Simulation summary

1. barium silver bismuth sulfide (BaAgBiS₃) (No. 11), (100)-oriented surface, film 8.2 angstroms in thickness: hybrid DFT (HSE06) ionization energy 5.4 eV
2. calcium magnesium sulfide (Ca<sub>2</sub>MgS<sub>3</sub>) (Immm, no. 71), (100) slab, d<sub>slab</sub> = 11.6 Å: hybrid DFT (HSE06) ionization energy 5.2 eV
3. BeCN2 (I-4m2), (100) surface, 14.8 Å film: MGGAC ionization energy 6.5 eV
4. indium telluride (In<sub>2</sub>Te) (P-3m1, no. 164), (0001) slab, d<sub>slab</sub> = 5.5 Å: r²SCAN+SOC ionization energy 4.4 eV
5. mercury selenide (HgSe) (Pmn2<sub>1</sub>, no. 31), (100) slab, d<sub>slab</sub> = 3.9 Å: DFT (r2SCAN) ionization energy 5.3 eV [experiment: HgSe (F-43m): ionisation energy = 5.8 eV (photoelectric threshold)]
6. lead tin selenide (Pb<sub>3</sub>SnSe<sub>4</sub>) (C2/m, no. 12), (010) slab, d<sub>slab</sub> = 4.3 Å: DFT (PBEsol) ionization energy 4.7 eV
7. GaAl4As4Sb (I-4m2), (100) surface, 6.1 Å film: SCAN+rVV10 ionization energy 5.1 eV
8. Cs2InCrI6 (Fm-3m), (110) surface, 16.6 Å film: DFT (PBEsol) (remark: not the ground state) ionization energy 5.4 eV
9. Hf2Zr2TiSe10 (Cm), sheet, 1 layer: optPBE-vdW ionization energy 5.6 eV
10. magnesium cadmium zinc selenide (Mg<sub>2</sub>CdZnSe<sub>4</sub>) (P3m1, no. 156), (11-20) slab, d<sub>slab</sub> = 6.3 Å: hybrid DFT (HSE06) ionization energy 6.5 eV
11. potassium cadmium chloride (K<sub>2</sub>CdCl<sub>4</sub>) (C2/m, no. 12), (100) slab, d<sub>slab</sub> = 11.5 Å: HISS ionization energy 7.6 eV
12. ZnMoO4, sheet: N12 ionization energy 7.7 eV